DFT results

At the r2SCAN meta-GGA level, rhombohedral CsCuF6 (R-3, rhombohedral) (+1% biaxial strain in the (10-10) plane) shows a volume of 17 Å³/atom.